First-principles data

orthorhombic URuSi in #62, Lu_U defect, 1/8 substitution by DFT-PBEsol (remark: doubtful: the cells may be in different spin or electronic states, so their differences needn't come from the stated change) -> substitutional energy -0.72 eV
Si2CGe in Fmm2, (110) surface, 8.1 Å film by hybrid DFT (HSE06) -> valence band maximum below the vacuum level 4.72 eV